Relaxed structures from a DFT study of the reaction O-H* + MoO2Cl2 → O-MoO2Cl* + HCl (first ligand exchange) on hydroxylated monoclinic HfO2(-111), with 2.3 terminal OH, 2.3 bridging OH and 2.3 H2O per nm²

They can include metastable forms, forms that only their symmetry keeps from distorting, and reference structures, such as a clean host or a free molecule. Many lattices were held, and may come from another functional. Learned potentials proposed many of the starting structures, and made any amorphous part.

A slab (2 Cl, 24 H, 36 Hf, 1 Mo and 86 O atoms), relaxed in r2SCAN+rVV10 with the first 54 atoms held:
149
Lattice="11.8704 0 0 -4.9449 11.0328 0 0 0 27.5" pbc="T T F"
H 5.781 0.335 6.001
H 0.175 4.016 6.001
H 6.436 7.677 6
H 2.74 1.61 6.149
H 3.403 8.965 6.148
O 3.085 2.509 6.249
H 2.27 3.106 6.204
H 9.008 5.277 6.155
H 8.532 6.772 6.205
O 3.746 9.864 6.249
H 2.931 10.46 6.204
O -2.521 6.178 6.25
O 6.57 0.337 6.549
O 7.226 7.679 6.548
O 0.965 4.016 6.55
H 7.351 2.435 6.778
H 1.745 6.111 6.779
H -3.86 9.795 6.774
O 7.866 3.129 7.224
O 2.26 6.805 7.224
O -3.345 10.486 7.223
O 10.631 0.476 7.784
O 5.025 4.154 7.785
O -0.58 7.831 7.784
O 4.208 0.469 7.934
O -1.397 4.146 7.936
O 4.867 7.824 7.935
Hf 9.511 2.274 8.338
Hf 3.906 5.952 8.338
Hf -1.699 9.63 8.337
Hf 3.778 2.548 8.42
Hf -1.828 6.225 8.42
Hf 4.438 9.903 8.42
O 8.237 0.675 8.486
O 2.632 4.353 8.487
O -2.974 8.031 8.483
Hf 6.253 0.118 8.597
O 1.75 1.951 8.561
Hf 0.649 3.796 8.598
O 8.016 5.628 8.565
Hf 6.913 7.473 8.598
O 2.41 9.307 8.561
Hf 0.501 0.396 8.899
Hf 6.766 4.074 8.9
Hf 1.161 7.751 8.899
O 5.815 2.093 9.198
O 0.21 5.771 9.199
O 6.476 9.449 9.198
O -0.583 2.231 9.48
O 5.682 5.909 9.48
O 0.077 9.586 9.479
O 8.479 3.11 9.806
O 2.873 6.789 9.806
O -2.731 10.466 9.805
O -1.851 6.545 10.448
O 3.75 2.873 10.452
O 4.397 10.202 10.462
O 6.62 0.167 10.831
O 1.02 3.851 10.841
O 7.276 7.536 10.839
O 0.204 0.292 11.021
O 6.462 3.964 11.027
O 0.865 7.651 11.018
Hf 5.468 1.994 11.35
Hf -0.135 5.678 11.354
Hf 6.113 9.357 11.355
O 4.194 0.41 11.533
Hf -0.27 2.305 11.618
O -1.4 4.093 11.562
Hf 6.007 5.976 11.642
O 4.865 7.767 11.592
Hf 0.385 9.656 11.597
O 9.651 1.681 11.815
Hf 8.511 3.487 11.801
Hf 2.916 7.175 11.819
O -1.567 9.048 11.844
Hf -2.698 10.862 11.798
O 4.056 5.364 11.875
Hf 8.391 0.105 12.048
Hf 2.79 3.772 12.038
Hf -2.816 7.448 12.022
O 8.052 5.492 12.343
O 1.756 1.818 12.378
O 2.403 9.173 12.382
O 7.242 1.924 12.57
O 1.65 5.64 12.567
O -3.986 9.307 12.587
O 4.453 2.804 12.939
O -1.114 6.57 12.924
O 5.167 10.268 12.952
O -0.24 2.687 13.63
O 6.074 6.373 13.65
O 0.416 10.114 13.611
O 8.888 3.563 13.906
O -2.392 10.935 13.919
O 3.281 7.343 14.013
O 8.04 0.007 14.198
O 2.42 3.688 14.178
O -3.175 7.362 14.162
Hf 1.483 1.742 14.512
O 6.449 3.807 14.506
Hf 7.781 5.348 14.478
Hf 2.07 9.108 14.49
O 0.859 7.522 14.674
Hf -3.637 9.34 14.708
Hf 7.616 2.028 14.783
Hf 2.004 5.684 14.771
O 0.236 0.156 14.872
O 0.034 5.118 14.944
Hf 4.498 3.247 14.955
Hf -1.141 6.928 14.956
O 6.237 8.786 14.982
Hf 5.157 10.665 14.986
O 5.691 1.423 15.147
Hf -1.265 3.538 15.125
Hf -0.633 10.899 15.11
Hf 5.042 7.135 15.192
O 9.683 1.609 15.412
O 4.038 5.274 15.367
O -1.667 9.029 15.451
O 3.226 1.638 15.619
O -2.343 5.338 15.6
O 3.735 9.121 15.825
O 6.729 6.131 16.11
O 0.405 2.673 16.185
O 0.891 9.864 16.168
O 7.714 2.989 16.624
H 0.928 3.334 16.664
O 1.746 5.658 16.819
H 1.422 10.373 16.819
H 7.122 6.482 16.914
O -3.941 9.228 16.916
H 6.26 3.272 17.012
O 5.257 3.503 17.045
H 0.439 6.516 17.141
O -0.391 7.1 17.066
H -0.046 8.007 17.141
O 5.597 10.298 17.145
H 5.241 4.461 17.186
H 7.043 9.65 17.177
H 8.172 2.471 17.298
H 2.504 5.776 17.401
O 4.852 7.446 17.353
H -3.25 9.424 17.556
H 10.516 0.082 17.661
Mo 3.961 8.901 17.813
Cl 7.851 0.179 17.963
O 2.443 8.302 18.222
Cl 4.882 9.254 19.885

A slab (1 Cl, 23 H, 36 Hf, 1 Mo and 86 O atoms), relaxed in r2SCAN+rVV10 with the first 54 atoms held:
147
Lattice="11.8704 0 0 -4.9449 11.0328 0 0 0 27.5" pbc="T T F"
H 5.781 0.335 6.001
H 0.175 4.016 6.001
H 6.436 7.677 6
H 2.74 1.61 6.149
H 3.403 8.965 6.148
O 3.085 2.509 6.249
H 2.27 3.106 6.204
H 9.008 5.277 6.155
H 8.532 6.772 6.205
O 3.746 9.864 6.249
H 2.931 10.46 6.204
O -2.521 6.178 6.25
O 6.57 0.337 6.549
O 7.226 7.679 6.548
O 0.965 4.016 6.55
H 7.351 2.435 6.778
H 1.745 6.111 6.779
H -3.86 9.795 6.774
O 7.866 3.129 7.224
O 2.26 6.805 7.224
O -3.345 10.486 7.223
O 10.631 0.476 7.784
O 5.025 4.154 7.785
O -0.58 7.831 7.784
O 4.208 0.469 7.934
O -1.397 4.146 7.936
O 4.867 7.824 7.935
Hf 9.511 2.274 8.338
Hf 3.906 5.952 8.338
Hf -1.699 9.63 8.337
Hf 3.778 2.548 8.42
Hf -1.828 6.225 8.42
Hf 4.438 9.903 8.42
O 8.237 0.675 8.486
O 2.632 4.353 8.487
O -2.974 8.031 8.483
Hf 6.253 0.118 8.597
O 1.75 1.951 8.561
Hf 0.649 3.796 8.598
O 8.016 5.628 8.565
Hf 6.913 7.473 8.598
O 2.41 9.307 8.561
Hf 0.501 0.396 8.899
Hf 6.766 4.074 8.9
Hf 1.161 7.751 8.899
O 5.815 2.093 9.198
O 0.21 5.771 9.199
O 6.476 9.449 9.198
O -0.583 2.231 9.48
O 5.682 5.909 9.48
O 0.077 9.586 9.479
O 8.479 3.11 9.806
O 2.873 6.789 9.806
O -2.731 10.466 9.805
O 4.415 10.224 10.45
O 3.743 2.857 10.458
O -1.858 6.549 10.451
O 6.62 0.185 10.842
O 1.014 3.843 10.831
O 7.286 7.527 10.834
O 0.203 0.295 11.021
O 6.469 3.967 11.023
O 0.858 7.65 11.025
Hf 5.456 1.998 11.349
Hf -0.138 5.678 11.347
Hf 6.131 9.351 11.351
O -1.406 4.089 11.545
O 4.863 7.767 11.547
O 4.201 0.413 11.572
Hf -0.272 2.301 11.611
Hf 5.999 5.982 11.613
Hf 0.396 9.661 11.646
Hf 8.517 3.506 11.8
O 4.053 5.357 11.837
Hf 2.906 7.17 11.801
Hf -2.694 10.851 11.815
O 9.646 1.689 11.851
O -1.552 9.044 11.866
Hf 8.397 0.09 12.026
Hf 2.781 3.785 12.038
Hf -2.817 7.456 12.037
O 2.439 9.173 12.347
O 1.75 1.822 12.377
O 8.028 5.495 12.373
O 7.229 1.955 12.595
O 1.635 5.614 12.552
O -3.961 9.308 12.563
O 4.49 2.871 12.948
O -1.137 6.516 12.932
O 5.142 10.214 12.932
O -0.242 2.742 13.63
O 6.05 6.415 13.615
O 0.469 10.079 13.654
O 8.846 3.587 13.924
O 3.271 7.259 13.914
O -2.331 10.991 13.981
O 8.044 0.016 14.168
O 2.427 3.702 14.181
O -3.185 7.366 14.182
Hf 1.448 1.739 14.487
Hf 7.761 5.421 14.505
Hf 2.166 9.054 14.479
O 0.193 0.172 14.626
O 0.866 7.491 14.596
Hf 7.588 2.003 14.706
O 6.481 3.849 14.769
Hf 2.008 5.704 14.777
Hf -3.59 9.373 14.772
Hf 4.496 3.322 14.952
Hf -1.114 6.921 14.952
O 6.321 8.806 15.029
Hf 5.136 10.604 14.96
O 5.657 1.431 15.097
Hf -1.28 3.54 15.126
O 0.059 5.096 15.071
Hf 5.013 7.218 15.109
Hf -0.597 10.842 15.208
O -1.554 8.947 15.346
O 4.067 5.312 15.373
O 9.547 1.651 15.468
O -2.379 5.319 15.626
O 3.908 9.006 15.615
O 3.173 1.736 15.702
O 1.096 9.814 16.134
O 0.29 2.508 16.179
O 6.655 6.302 16.171
H 7.18 6.878 16.741
O 1.962 6.23 16.772
O -3.741 9.634 16.81
O 7.468 2.574 16.919
H 0.807 2.744 16.967
H 1.46 10.072 16.983
H 11.091 0.743 17.08
O 4.739 3.122 17.141
H 0.537 6.737 17.128
O -0.406 7.124 17.076
H 6.783 10.338 17.128
O 5.891 10.837 17.066
H 6.565 2.835 17.213
H -0.289 8.081 17.176
O 3.973 0.049 17.345
H -2.94 9.754 17.332
H 2.611 5.866 17.381
H 7.924 2.112 17.63
Mo 3.751 1.77 17.798
O 2.16 2.217 18.213
Cl 4.834 1.659 19.824

A slab (1 Cl, 23 H, 36 Hf, 1 Mo and 86 O atoms), relaxed in r2SCAN+rVV10 with the first 54 atoms held:
147
Lattice="11.8704 0 0 -4.9449 11.0328 0 0 0 27.5" pbc="T T F"
H 5.781 0.335 6.001
H 0.175 4.016 6.001
H 6.436 7.677 6
H 2.74 1.61 6.149
H 3.403 8.965 6.148
O 3.085 2.509 6.249
H 2.27 3.106 6.204
H 9.008 5.277 6.155
H 8.532 6.772 6.205
O 3.746 9.864 6.249
H 2.931 10.46 6.204
O -2.521 6.178 6.25
O 6.57 0.337 6.549
O 7.226 7.679 6.548
O 0.965 4.016 6.55
H 7.351 2.435 6.778
H 1.745 6.111 6.779
H -3.86 9.795 6.774
O 7.866 3.129 7.224
O 2.26 6.805 7.224
O -3.345 10.486 7.223
O 10.631 0.476 7.784
O 5.025 4.154 7.785
O -0.58 7.831 7.784
O 4.208 0.469 7.934
O -1.397 4.146 7.936
O 4.867 7.824 7.935
Hf 9.511 2.274 8.338
Hf 3.906 5.952 8.338
Hf -1.699 9.63 8.337
Hf 3.778 2.548 8.42
Hf -1.828 6.225 8.42
Hf 4.438 9.903 8.42
O 8.237 0.675 8.486
O 2.632 4.353 8.487
O -2.974 8.031 8.483
Hf 6.253 0.118 8.597
O 1.75 1.951 8.561
Hf 0.649 3.796 8.598
O 8.016 5.628 8.565
Hf 6.913 7.473 8.598
O 2.41 9.307 8.561
Hf 0.501 0.396 8.899
Hf 6.766 4.074 8.9
Hf 1.161 7.751 8.899
O 5.815 2.093 9.198
O 0.21 5.771 9.199
O 6.476 9.449 9.198
O -0.583 2.231 9.48
O 5.682 5.909 9.48
O 0.077 9.586 9.479
O 8.479 3.11 9.806
O 2.873 6.789 9.806
O -2.731 10.466 9.805
O 4.418 10.23 10.448
O 3.744 2.86 10.457
O -1.858 6.552 10.452
O 6.621 0.184 10.843
O 1.015 3.844 10.83
O 7.288 7.53 10.834
O 0.203 0.295 11.023
O 6.47 3.97 11.022
O 0.858 7.65 11.025
Hf 5.458 1.999 11.345
Hf -0.138 5.679 11.348
Hf 6.131 9.349 11.351
O -1.406 4.088 11.54
O 4.859 7.767 11.529
O 4.202 0.415 11.569
Hf -0.27 2.3 11.612
Hf 5.998 5.986 11.609
Hf 0.394 9.662 11.649
Hf 8.518 3.508 11.798
O 4.055 5.36 11.846
Hf 2.905 7.172 11.8
Hf -2.694 10.855 11.815
O 9.65 1.687 11.862
O -1.552 9.046 11.868
Hf 8.398 0.087 12.024
Hf 2.778 3.786 12.038
Hf -2.816 7.458 12.041
O 2.434 9.174 12.348
O 1.754 1.826 12.377
O 8.027 5.497 12.37
O 7.229 1.958 12.592
O 1.635 5.614 12.554
O -3.959 9.308 12.567
O 4.497 2.879 12.943
O -1.139 6.514 12.936
O 5.127 10.185 12.932
O -0.23 2.762 13.625
O 6.071 6.459 13.603
O 0.461 10.079 13.66
O 8.842 3.595 13.919
O 3.274 7.259 13.914
O -2.321 10.999 13.976
O 8.045 0.02 14.166
O 2.432 3.701 14.181
O -3.182 7.372 14.189
O 0.168 0.182 14.546
Hf 1.446 1.733 14.492
Hf 7.77 5.435 14.501
Hf 2.166 9.056 14.479
O 0.868 7.491 14.594
Hf 7.588 2.007 14.699
O 6.489 3.854 14.791
Hf 2.011 5.706 14.778
Hf -3.587 9.392 14.772
Hf 4.496 3.315 14.941
Hf -1.112 6.921 14.958
Hf 5.137 10.61 14.956
O 5.653 1.434 15.082
Hf -1.276 3.544 15.12
O 0.067 5.098 15.083
Hf 5.018 7.229 15.1
O 6.343 8.811 15.078
Hf -0.602 10.84 15.22
O 4.07 5.313 15.379
O -1.558 8.941 15.364
O 9.545 1.661 15.46
O -2.374 5.311 15.62
O 3.91 9.013 15.608
O 3.182 1.745 15.709
O 1.1 9.818 16.132
O 0.287 2.502 16.174
O 6.615 6.27 16.172
O -3.619 10.065 16.713
H 6.35 5.55 16.757
O 1.976 6.263 16.769
O 7.452 2.522 16.932
H 0.803 2.708 16.972
H 1.453 10.057 16.992
O 5.89 10.898 17.047
H 10.999 0.823 17.056
O 4.776 3.14 17.139
H 0.548 6.746 17.125
O -0.403 7.118 17.08
H 6.837 10.504 17.093
H 6.527 2.723 17.214
H -0.304 8.075 17.192
H -2.892 9.904 17.321
O 4.038 0.082 17.371
H 2.605 5.879 17.384
H 7.908 2.033 17.626
Mo 3.768 1.797 17.8
O 2.172 2.236 18.203
Cl 4.829 1.733 19.842

A slab (1 Cl, 23 H, 36 Hf, 1 Mo and 86 O atoms), relaxed in r2SCAN+rVV10 with the first 54 atoms held:
147
Lattice="11.8704 0 0 -4.9449 11.0328 0 0 0 27.5" pbc="T T F"
H 5.781 0.335 6.001
H 0.175 4.016 6.001
H 6.436 7.677 6
H 2.74 1.61 6.149
H 3.403 8.965 6.148
O 3.085 2.509 6.249
H 2.27 3.106 6.204
H 9.008 5.277 6.155
H 8.532 6.772 6.205
O 3.746 9.864 6.249
H 2.931 10.46 6.204
O -2.521 6.178 6.25
O 6.57 0.337 6.549
O 7.226 7.679 6.548
O 0.965 4.016 6.55
H 7.351 2.435 6.778
H 1.745 6.111 6.779
H -3.86 9.795 6.774
O 7.866 3.129 7.224
O 2.26 6.805 7.224
O -3.345 10.486 7.223
O 10.631 0.476 7.784
O 5.025 4.154 7.785
O -0.58 7.831 7.784
O 4.208 0.469 7.934
O -1.397 4.146 7.936
O 4.867 7.824 7.935
Hf 9.511 2.274 8.338
Hf 3.906 5.952 8.338
Hf -1.699 9.63 8.337
Hf 3.778 2.548 8.42
Hf -1.828 6.225 8.42
Hf 4.438 9.903 8.42
O 8.237 0.675 8.486
O 2.632 4.353 8.487
O -2.974 8.031 8.483
Hf 6.253 0.118 8.597
O 1.75 1.951 8.561
Hf 0.649 3.796 8.598
O 8.016 5.628 8.565
Hf 6.913 7.473 8.598
O 2.41 9.307 8.561
Hf 0.501 0.396 8.899
Hf 6.766 4.074 8.9
Hf 1.161 7.751 8.899
O 5.815 2.093 9.198
O 0.21 5.771 9.199
O 6.476 9.449 9.198
O -0.583 2.231 9.48
O 5.682 5.909 9.48
O 0.077 9.586 9.479
O 8.479 3.11 9.806
O 2.873 6.789 9.806
O -2.731 10.466 9.805
O 3.737 2.836 10.449
O -1.866 6.526 10.461
O 4.401 10.205 10.456
O 6.608 0.158 10.841
O 1.011 3.836 10.834
O 7.282 7.528 10.838
O 0.208 0.284 11.023
O 6.471 3.973 11.018
O 0.862 7.653 11.023
Hf 6.119 9.352 11.349
Hf 5.465 1.995 11.352
Hf -0.143 5.673 11.359
O 4.208 0.41 11.632
Hf -0.265 2.288 11.609
O -1.399 4.089 11.597
Hf 5.998 5.978 11.606
O 4.861 7.773 11.579
Hf 0.387 9.652 11.658
O 9.648 1.679 11.806
Hf 8.51 3.48 11.805
O 4.043 5.371 11.815
Hf 2.898 7.176 11.8
O -1.575 9.035 11.808
Hf -2.69 10.834 11.819
Hf 8.385 0.102 12.034
Hf 2.79 3.784 12.019
Hf -2.81 7.446 12.042
O 1.777 1.79 12.392
O 8.038 5.487 12.384
O 2.418 9.176 12.389
O 7.232 1.934 12.556
O 1.628 5.627 12.552
O -3.983 9.293 12.594
O 4.51 2.929 12.912
O -1.09 6.6 12.949
O 5.168 10.26 12.939
O -0.251 2.636 13.613
O 6.043 6.39 13.611
O 0.353 9.923 13.699
O 8.834 3.531 13.922
O 3.219 7.231 13.922
O -2.348 10.86 14.002
O 2.425 3.699 14.133
O 8.037 0.01 14.171
O -3.139 7.371 14.2
Hf 1.474 1.712 14.506
Hf 7.741 5.377 14.492
Hf 2.121 9.053 14.517
O 6.488 3.836 14.747
O 0.225 0.141 14.835
Hf 7.6 1.983 14.794
Hf 1.988 5.642 14.769
Hf -3.648 9.328 14.755
O 5.613 1.449 14.926
Hf 4.462 3.275 14.936
O -0.001 5.065 14.853
O 0.897 7.458 14.908
Hf -1.111 6.844 15.009
O 6.282 8.781 14.975
Hf 5.113 10.593 14.961
Hf -1.278 3.487 15.086
Hf 4.977 7.193 15.079
Hf -0.583 10.953 15.235
O 4.033 5.331 15.431
O 9.641 1.612 15.454
O 3.215 1.728 15.559
O 9.465 5.271 15.599
O 3.89 8.981 15.615
O -1.674 8.918 15.739
O 1.159 10.009 16.116
O 0.384 2.651 16.17
O 6.615 6.274 16.183
H 0.911 3.359 16.597
H 7.143 6.877 16.723
O 7.329 2.005 16.84
O 1.712 5.181 16.791
O -3.844 9.257 16.895
H 1.574 10.442 16.869
O 5.155 3.383 17.091
O -0.486 6.462 17.114
H 5.991 2.81 17.168
H 5.482 4.294 17.16
H 0.414 6.017 17.189
O 5.734 10.704 17.162
H 11.023 0.572 17.269
H 2.51 5.156 17.328
H 6.521 10.122 17.281
O -1.06 10.823 17.316
H 8.099 1.988 17.414
Mo -2.259 9.597 17.743
H -0.655 7.078 17.848
O -1.594 8.286 18.599
Cl -3.295 10.798 19.407

A slab (1 Cl, 23 H, 36 Hf, 1 Mo and 86 O atoms), relaxed in r2SCAN+rVV10 with the first 54 atoms held:
147
Lattice="11.8704 0 0 -4.9449 11.0328 0 0 0 27.5" pbc="T T F"
H 5.781 0.335 6.001
H 0.175 4.016 6.002
H 6.436 7.677 6
H 2.74 1.61 6.149
H 3.403 8.965 6.148
O 3.085 2.509 6.249
H 2.27 3.106 6.204
H 9.008 5.277 6.155
H 8.532 6.772 6.204
O 3.746 9.864 6.249
H 2.93 10.46 6.204
O -2.521 6.178 6.25
O 6.57 0.337 6.549
O 7.226 7.679 6.548
O 0.964 4.016 6.55
H 7.351 2.435 6.778
H 1.745 6.111 6.779
H -3.86 9.795 6.774
O 7.866 3.129 7.224
O 2.26 6.805 7.224
O -3.345 10.486 7.223
O 10.631 0.476 7.784
O 5.026 4.154 7.785
O -0.58 7.831 7.784
O 4.208 0.469 7.934
O -1.398 4.146 7.936
O 4.867 7.824 7.936
Hf 9.511 2.274 8.338
Hf 3.906 5.952 8.338
Hf -1.699 9.63 8.337
Hf 3.778 2.548 8.42
Hf -1.828 6.225 8.42
Hf 4.438 9.903 8.42
O 8.237 0.675 8.486
O 2.632 4.353 8.487
O -2.974 8.031 8.483
Hf 6.253 0.118 8.598
O 1.75 1.951 8.561
Hf 0.649 3.796 8.598
O 8.016 5.628 8.565
Hf 6.913 7.473 8.598
O 2.41 9.307 8.561
Hf 0.501 0.396 8.9
Hf 6.766 4.074 8.9
Hf 1.161 7.751 8.899
O 5.815 2.093 9.198
O 0.21 5.771 9.199
O 6.476 9.449 9.198
O -0.583 2.231 9.48
O 5.682 5.909 9.48
O 0.077 9.586 9.479
O 8.479 3.11 9.806
O 2.873 6.789 9.806
O -2.731 10.466 9.805
O 3.743 2.855 10.46
O -1.86 6.547 10.452
O 4.413 10.221 10.451
O 6.619 0.183 10.843
O 1.014 3.843 10.831
O 7.285 7.525 10.836
O 0.204 0.294 11.021
O 6.47 3.967 11.022
O 0.858 7.649 11.025
Hf -0.138 5.677 11.348
Hf 5.456 1.999 11.351
Hf 6.13 9.35 11.352
O -1.406 4.088 11.549
O 4.202 0.414 11.58
Hf -0.271 2.299 11.606
Hf 5.998 5.981 11.613
O 4.864 7.767 11.558
Hf 0.396 9.66 11.647
O 9.646 1.687 11.847
Hf 8.516 3.503 11.8
O 4.049 5.359 11.828
Hf 2.904 7.168 11.802
Hf -2.694 10.849 11.815
O -1.553 9.042 11.862
Hf 8.397 0.089 12.027
Hf 2.781 3.787 12.04
Hf -2.817 7.453 12.039
O 1.754 1.82 12.376
O 8.025 5.492 12.376
O 2.44 9.172 12.351
O 7.227 1.952 12.597
O 1.633 5.613 12.554
O -3.962 9.305 12.563
O -1.137 6.517 12.935
O 5.144 10.221 12.933
O 4.503 2.895 12.95
O -0.241 2.735 13.622
O 6.04 6.387 13.622
O 0.461 10.065 13.653
O 8.837 3.58 13.922
O 3.266 7.25 13.918
O -2.336 10.984 13.981
O 8.047 0.012 14.173
O 2.427 3.7 14.181
O -3.189 7.359 14.184
Hf 1.446 1.735 14.486
Hf 7.757 5.414 14.509
Hf 2.16 9.05 14.483
O 0.192 0.167 14.638
O 0.864 7.489 14.609
Hf 7.583 1.99 14.714
O 6.499 3.836 14.847
Hf 2.008 5.698 14.783
Hf -3.594 9.366 14.77
Hf 4.495 3.31 14.962
Hf -1.116 6.917 14.957
O 6.312 8.8 15.011
Hf 5.133 10.599 14.964
O 5.633 1.426 15.052
Hf -1.279 3.537 15.114
O 0.055 5.096 15.065
Hf 5.009 7.211 15.113
Hf -0.603 10.838 15.208
O -1.558 8.942 15.347
O 4.066 5.304 15.387
O 9.544 1.669 15.482
O 9.486 5.307 15.634
O 3.906 9 15.615
O 3.164 1.733 15.7
O 1.094 9.822 16.139
O 0.287 2.513 16.168
O 6.662 6.319 16.176
H 7.185 6.926 16.716
O 1.953 6.207 16.78
O -3.761 9.582 16.813
H 1.501 10.178 16.934
O 7.323 2.116 16.975
H 0.804 2.73 16.963
H 11.088 0.723 17.095
H 0.532 6.721 17.134
O -0.408 7.118 17.081
H 6.775 10.313 17.129
O 5.887 10.819 17.068
H 6.489 2.57 17.238
O 4.74 3.075 17.161
H -0.277 8.074 17.185
O 3.948 0.039 17.346
H -2.96 9.705 17.335
H 2.607 5.85 17.387
H 8.03 2.336 17.59
Mo 3.714 1.752 17.814
O 2.114 2.214 18.179
Cl 4.701 1.636 19.881

A slab (1 Cl, 23 H, 36 Hf, 1 Mo and 86 O atoms), relaxed in r2SCAN+rVV10 with the first 54 atoms held:
147
Lattice="11.8704 0 0 -4.9449 11.0328 0 0 0 27.5" pbc="T T F"
H 5.781 0.335 6.001
H 0.175 4.016 6.001
H 6.436 7.677 6
H 2.74 1.61 6.149
H 3.403 8.965 6.148
O 3.085 2.509 6.249
H 2.27 3.106 6.204
H 9.008 5.277 6.155
H 8.532 6.772 6.205
O 3.746 9.864 6.249
H 2.931 10.46 6.204
O -2.521 6.178 6.25
O 6.57 0.337 6.549
O 7.226 7.679 6.548
O 0.965 4.016 6.55
H 7.351 2.435 6.778
H 1.745 6.111 6.779
H -3.86 9.795 6.774
O 7.866 3.129 7.224
O 2.26 6.805 7.224
O -3.345 10.486 7.223
O 10.631 0.476 7.784
O 5.025 4.154 7.785
O -0.58 7.831 7.784
O 4.208 0.469 7.934
O -1.397 4.146 7.936
O 4.867 7.824 7.935
Hf 9.511 2.274 8.338
Hf 3.906 5.952 8.338
Hf -1.699 9.63 8.337
Hf 3.778 2.548 8.42
Hf -1.828 6.225 8.42
Hf 4.438 9.903 8.42
O 8.237 0.675 8.486
O 2.632 4.353 8.487
O -2.974 8.031 8.483
Hf 6.253 0.118 8.597
O 1.75 1.951 8.561
Hf 0.649 3.796 8.598
O 8.016 5.628 8.565
Hf 6.913 7.473 8.598
O 2.41 9.307 8.561
Hf 0.501 0.396 8.899
Hf 6.766 4.074 8.9
Hf 1.161 7.751 8.899
O 5.815 2.093 9.198
O 0.21 5.771 9.199
O 6.476 9.449 9.198
O -0.583 2.231 9.48
O 5.682 5.909 9.48
O 0.077 9.586 9.479
O 8.479 3.11 9.806
O 2.873 6.789 9.806
O -2.731 10.466 9.805
O 3.742 2.854 10.46
O -1.859 6.546 10.452
O 4.412 10.221 10.451
O 6.619 0.183 10.843
O 1.014 3.842 10.831
O 7.284 7.525 10.835
O 0.203 0.294 11.021
O 6.47 3.966 11.023
O 0.858 7.649 11.026
Hf -0.138 5.677 11.349
Hf 5.455 1.999 11.352
Hf 6.129 9.35 11.352
O -1.406 4.088 11.549
O 4.201 0.414 11.581
Hf -0.271 2.299 11.607
Hf 5.998 5.98 11.613
O 4.865 7.767 11.559
Hf 0.396 9.66 11.647
O 9.645 1.687 11.847
Hf 8.516 3.503 11.8
O 4.049 5.359 11.828
Hf 2.904 7.168 11.803
Hf -2.694 10.849 11.815
O -1.554 9.042 11.861
Hf 8.397 0.089 12.027
Hf 2.782 3.786 12.041
Hf -2.817 7.453 12.038
O 1.754 1.82 12.377
O 8.026 5.492 12.376
O 2.44 9.171 12.352
O 7.228 1.952 12.598
O 1.633 5.613 12.554
O -3.963 9.304 12.563
O -1.137 6.519 12.934
O 5.144 10.222 12.933
O 4.504 2.896 12.952
O -0.242 2.734 13.622
O 6.039 6.384 13.622
O 0.46 10.064 13.654
O 8.837 3.581 13.923
O 3.265 7.249 13.918
O -2.337 10.983 13.981
O 8.046 0.011 14.174
O 2.427 3.7 14.182
O -3.189 7.358 14.184
Hf 1.446 1.735 14.486
Hf 7.757 5.414 14.51
Hf 2.159 9.05 14.484
O 0.192 0.167 14.639
O 0.865 7.489 14.612
Hf 7.583 1.99 14.715
Hf 2.007 5.697 14.785
Hf -3.594 9.366 14.77
O 6.499 3.835 14.851
Hf 4.495 3.309 14.965
Hf -1.117 6.917 14.956
O 6.311 8.8 15.008
Hf 5.133 10.598 14.964
O 5.633 1.424 15.053
Hf -1.278 3.537 15.114
O 0.053 5.096 15.061
Hf 5.009 7.21 15.112
Hf -0.605 10.838 15.208
O -1.559 8.942 15.346
O 4.066 5.304 15.389
O 9.544 1.669 15.482
O 9.486 5.307 15.636
O 3.905 8.999 15.615
O 3.164 1.732 15.699
O 1.093 9.821 16.143
O 0.287 2.513 16.167
O 6.662 6.319 16.176
H 7.185 6.927 16.715
O 1.947 6.191 16.783
O -3.762 9.58 16.813
H 1.507 10.198 16.924
O 7.321 2.108 16.976
H 0.805 2.724 16.964
H 11.089 0.722 17.091
H 0.527 6.72 17.137
O -0.407 7.127 17.079
H 6.773 10.311 17.129
O 5.886 10.818 17.067
H 6.484 2.559 17.237
O 4.742 3.069 17.163
H -0.263 8.082 17.172
O 3.943 0.038 17.346
H -2.961 9.696 17.335
H 2.604 5.843 17.391
H 8.027 2.334 17.591
Mo 3.708 1.751 17.812
O 2.106 2.216 18.17
Cl 4.678 1.636 19.886
